PtF2 [P4_2/mnm, #136] / MS2 / average DOS within approximately ±0.2 eV of the Fermi level: 0.744 states/eV per atom
SrZrBi2 [R-3m, #166] / GGA-PBE / average DOS within approximately ±0.2 eV of the Fermi level: 0.265 states/eV per atom / average Fermi velocity: 5.692 10⁵ m/s
Ni3Al [Fm-3m] / LAK (remark: doubtful) / average DOS within approximately ±0.2 eV of the Fermi level: 0.722 states/eV per atom
L12 MgAg3 [Pm-3m, #221] / PBE+SOC / average DOS within approximately ±0.2 eV of the Fermi level: 0.298 states/eV per atom / average Fermi velocity: 11.94 10⁵ m/s
Pt3Cd3Ga2 [Pmm2, #25], at 16 gigapascals / r²SCAN / average DOS within approximately ±0.2 eV of the Fermi level: 0.304 states/eV per atom
ordered Al0.75In0.25 [Pm-3m, #221] / PBE+SOC / average DOS within approximately ±0.2 eV of the Fermi level: 0.467 states/eV per atom / average Fermi velocity: 12.18 10⁵ m/s
In2AlSb3 [P-3m1, #164] / r²SCAN / average DOS within approximately ±0.2 eV of the Fermi level: 0.558 states/eV per atom
IrPtO4 [Cmmm, #65], uniaxial strain ε = +1% along [100] / GGA-PBE / average DOS within approximately ±0.2 eV of the Fermi level: 0.717 states/eV per atom / total energy per atom referenced to zero strain: 1.183 meV per atom / uniaxial stress σ (positive in tension): 3.526 GPa